Computed values

tetragonal HfN4Nb2Ta [P4mm] was studied in PBEsol, where its bulk modulus equals 321 GPa.
calcite-type aluminum orthoborate was studied in GLLB-SC, where its average electron effective mass equals 1.18 mₑ.